First-principles data

Formula	Space group	System	Theory	Remark	Computed electronic band gap [eV]
CuLiBr2	P-4m2	(001) plane strained biaxially by +1.5%, remaining dimensions unchanged	B3PW91	-	3.0
Bi2Te3	-	nanosheet, under an in-plane biaxial strain of -1%	PBE	doubtful: the k-points may have missed a band edge, or a crossing of bands	1.1